DFT results

Ru(0001) (clean surface), reaction [C5H7O2]* + HfCp2Cl2 → Cl* + [C5H7O2]Hf(C5H5)2Cl* (HfCp2Cl2 = dichlorobis(cyclopentadienyl)hafnium) at a full inhibitor layer of acetylacetone (enol) (bound by Hacac → C5H7O2* + ½ H2; 2.5 per nm²), cell footprint 1.57 nm² | r2SCAN+rVV10 (remark: an unconfirmed saddle) | Bader partial charge on the reacting Ru atom in the transition-state structure 0.05 e | Bader partial charge on the reacting O atom in the transition-state structure -1.23 e | Bader partial charge on the reacting Hf atom in the transition-state structure 2.24 e | Bader partial charge on the reacting Cl atom in the transition-state structure -0.63 e